{"compound": "non-crystalline In–Ga–Zn oxide with [In]:[Ga]:[Zn] = 3:2:1", "system": "In atom (with a share of the trapped electrons; neighbours O at 2.12, 2.24, 2.25, 2.34 and 2.36 Å; nearest metal In at 2.87 Å; 3.97 Å from the defect) at interstitial H (charge -1; as a hydroxyl; nearest metals Ga at 2.3 Å, Zn at 2.6 Å, In at 2.7 Å, Ga at 2.7 Å and Ga at 3.0 Å)", "method": "LAK on r²SCAN geometries", "remark": "such values missed their lab check, which had only other elements; a learned potential made the glass; it may ionize in a larger cell; metals trap two of the electrons, and in HSE06 such forms are almost never as stable as charge +1", "quadrupole coupling C_Q of ¹¹⁵In [MHz]": -281, "field-gradient asymmetry η": 0.47}
{"compound": "non-crystalline In–Ga–Zn oxide with [In]:[Ga]:[Zn] = 2:1:3", "system": "In atom (bonded to 5 O; to 6 O without the defect; 2.44 Å from the defect) at an O vacancy holding one H (charge +1; as H on metal; the missing O was bonded to 4 In; nearest metals In at 2.1 Å, In at 2.2 Å, In at 2.4 Å, In at 2.7 Å and Zn at 3.0 Å)", "method": "HSE06 on r²SCAN geometries", "remark": "such values missed their lab check, which had only other elements; a learned potential made the glass", "quadrupole coupling C_Q of ¹¹⁵In [MHz]": 350}
{"compound": "In2O3 in the amorphous phase", "system": "In atom (bonded to 6 O; 3.87 Å from the defect) at an O vacancy with one H 3.8 Å away (charge -1; as H on metal; the missing O was bonded to 3 In; the metals nearest to the vacant site are In at 1.8 Å, In at 1.9 Å, In at 2.2 Å, In at 3.5 Å and In at 3.5 Å)", "method": "LAK on r²SCAN geometries", "remark": "such values missed their lab check, which had only other elements; a learned potential made the glass; it may ionize in a larger cell; metals trap two of the electrons, and in HSE06 such forms are almost never as stable as charge +1", "quadrupole coupling C_Q of ¹¹⁵In [MHz]": 316}
{"compound": "amorphous indium zinc oxide with an atomic In:Zn ratio of 1:2", "system": "In atom (bonded to 6 O at 2.11 to 2.34 Å), defect-free, quenched sample 3", "method": "r²SCAN with semicore states", "remark": "such values missed their lab check, which had only other elements; a learned potential made the glass; the sign means little, as η is near 1", "quadrupole coupling C_Q of ¹¹⁵In [MHz]": 176}
{"compound": "amorphous In-Ga-Zn oxide (In:Ga:Zn = 2:3:1)", "system": "In atom (bonded to 6 O at 2.07 to 2.36 Å) (the lower in coupling of 2 such), defect-free, quenched sample 6", "method": "r²SCAN with semicore states", "remark": "such values missed their lab check, which had only other elements; a learned potential made the glass", "quadrupole coupling C_Q of ¹¹⁵In [MHz]": -244}
{"compound": "non-crystalline In–Ga–Zn oxide with [In]:[Ga]:[Zn] = 10:1:1", "system": "In atom (bonded to 5 O; 2.86 Å from the defect) at interstitial H (charge -1; as a hydroxyl; nearest metals Ga at 2.5 Å, In at 2.7 Å, In at 2.9 Å, In at 2.9 Å and In at 2.9 Å)", "method": "HSE06 on r²SCAN geometries", "remark": "such values missed their lab check, which had only other elements; a learned potential made the glass; metals trap two of the electrons, and in HSE06 such forms are almost never as stable as charge +1", "quadrupole coupling C_Q of ¹¹⁵In [MHz]": 195}
{"compound": "amorphous In-Ga-Zn oxide (In:Ga:Zn = 2:1:2)", "system": "In atom (bonded to 5 O at 2.13 to 2.16 Å), defect-free, quenched sample 6", "method": "r²SCAN with semicore states", "remark": "such values missed their lab check, which had only other elements; a learned potential made the glass", "quadrupole coupling C_Q of ¹¹⁵In [MHz]": -200}
{"compound": "amorphous indium zinc oxide with an atomic In:Zn ratio of 2:1", "system": "In atom (bonded to 5 O; 2.54 Å from the defect) at an O vacancy (charge 0; the missing O was bonded to 3 In; nearest metals In at 1.9 Å, In at 2.0 Å, In at 2.5 Å, Zn at 3.0 Å and Zn at 3.1 Å)", "method": "r2SCAN", "remark": "such values missed their lab check, which had only other elements; a learned potential made the glass", "quadrupole coupling C_Q of ¹¹⁵In [MHz]": 218, "field-gradient asymmetry η": 0.24}
{"compound": "amorphous In-Ga oxide (In:Ga = 2:1)", "system": "In atom (neighbours O at 2.04, 2.05, 2.10, 2.16 and 2.35 Å; nearest metal In at 3.07 Å; 2.32 Å from the defect) at interstitial H (charge +1; as a hydroxyl; nearest metals In at 2.3 Å, Ga at 2.4 Å, Ga at 2.7 Å, In at 3.0 Å and In at 3.2 Å)", "method": "LAK on r²SCAN geometries", "remark": "such values missed their lab check, which had only other elements; a learned potential made the glass", "quadrupole coupling C_Q of ¹¹⁵In [MHz]": -248, "field-gradient asymmetry η": 0.81}
{"compound": "non-crystalline In–Ga–Zn oxide with [In]:[Ga]:[Zn] = 5:1:6", "system": "In atom (bonded to 6 O; 3.86 Å from the defect) at an O vacancy holding one H (charge -1; as H on metal; the missing O was bonded to 4 Zn; nearest metals Zn at 1.8 Å, Zn at 1.9 Å, Zn at 2.1 Å, Zn at 2.1 Å and Ga at 3.5 Å)", "method": "HSE06 on r²SCAN geometries", "remark": "such values missed their lab check, which had only other elements; a learned potential made the glass; it may ionize in a larger cell; metals trap two of the electrons, and in HSE06 such forms are almost never as stable as charge +1", "quadrupole coupling C_Q of ¹¹⁵In [MHz]": 172}
{"compound": "amorphous indium gallium oxide with an atomic In:Ga ratio of 1:2", "system": "In atom (neighbours O at 2.11, 2.17, 2.23, 2.27 and 2.35 Å; H at 1.85 Å; nearest metal Ga at 3.06 Å; 1.85 Å from the defect) at interstitial H (charge -1; as H on metal; nearest metals In at 1.8 Å, In at 2.0 Å, Ga at 2.7 Å, Ga at 2.9 Å and Ga at 3.0 Å)", "method": "r2SCAN", "remark": "such values missed their lab check, which had only other elements; a learned potential made the glass; usually not the lowest form at this charge", "quadrupole coupling C_Q of ¹¹⁵In [MHz]": 275, "field-gradient asymmetry η": 0.69}
{"compound": "amorphous indium zinc oxide with an atomic In:Zn ratio of 5:1", "system": "In atom (bonded to 6 O and 1 H; to 6 O without the defect; 1.98 Å from the defect) at interstitial H (charge -1; as H on metal; nearest metals In at 1.9 Å, In at 2.0 Å, In at 2.9 Å, Zn at 3.1 Å and Zn at 3.4 Å)", "method": "r2SCAN", "remark": "such values missed their lab check, which had only other elements; a learned potential made the glass; usually not the lowest form at this charge", "quadrupole coupling C_Q of ¹¹⁵In [MHz]": -166, "field-gradient asymmetry η": 0.73}
{"compound": "amorphous indium zinc oxide with an atomic In:Zn ratio of 1:1", "system": "In atom (bonded to 4 O and 2 H; to 6 O without the defect; 1.86 Å from the defect) at an O vacancy holding two H (charge 0; as two H on metals; the missing O was bonded to 3 In and 1 Zn; nearest metals Zn at 1.9 Å, In at 2.1 Å, In at 2.2 Å, In at 2.8 Å and In at 3.0 Å)", "method": "HSE06 on r²SCAN geometries", "remark": "such values missed their lab check, which had only other elements; a learned potential made the glass", "quadrupole coupling C_Q of ¹¹⁵In [MHz]": 237}
{"compound": "melt-quenched amorphous InGaZnO4 (quench rate 270 K/ps)", "system": "In atom (bonded to 5 O; to 6 O without the defect; 3.43 Å from the defect) at an O vacancy holding one H (charge -1; as H on metal; the missing O was bonded to 1 In, 1 Ga and 2 Zn; nearest metals Ga at 1.7 Å, Zn at 1.9 Å, In at 2.1 Å, Zn at 2.2 Å and Zn at 3.4 Å)", "method": "r2SCAN", "remark": "such values missed their lab check, which had only other elements; a learned potential made the glass; metals trap two of the electrons, and in HSE06 such forms are almost never as stable as charge +1", "quadrupole coupling C_Q of ¹¹⁵In [MHz]": -256, "field-gradient asymmetry η": 0.39}
{"compound": "non-crystalline In–Ga–Zn oxide with [In]:[Ga]:[Zn] = 1:2:1", "system": "In atom (bonded to 6 O; to 5 O without the defect; 3.97 Å from the defect) at an O vacancy holding two H (charge 0; as two H on metals; the missing O was bonded to 2 Ga and 1 Zn; nearest metals Zn at 1.7 Å, Ga at 1.9 Å, Ga at 2.1 Å, Ga at 3.1 Å and Zn at 3.3 Å)", "method": "HSE06 on r²SCAN geometries", "remark": "such values missed their lab check, which had only other elements; a learned potential made the glass", "quadrupole coupling C_Q of ¹¹⁵In [MHz]": 250}
{"compound": "amorphous indium gallium oxide with an atomic In:Ga ratio of 1:1", "system": "In atom (bonded to 5 O at 2.09 to 2.16 Å), defect-free, quenched sample 8", "method": "LAK on r²SCAN geometries", "remark": "such values missed their lab check, which had only other elements; a learned potential made the glass", "quadrupole coupling C_Q of ¹¹⁵In [MHz]": 147}